PBEsol on HSE06 bands with spin–orbit coupling run on GeSiC2 in P-4m2 finished: μe along c at 300 K = 1987 cm²/Vs, longitudinal electron mobility (parallel to stress, 300 K) = 1987 cm²/Vs
PBEsol on HSE06 bands with spin–orbit coupling run on YGaN2 in P-4m2 finished: μe along c at 300 K = 530.1 cm²/Vs, electron mobility μe normal to the strain plane at 300 K = 530.1 cm²/Vs, hole mobility at 300 K averaged over x, y and z = 38.79 cm²/Vs, hole mobility perpendicular to the c axis at 300 K = 29.07 cm²/Vs, average μh in the strain plane at 300 K = 29.07 cm²/Vs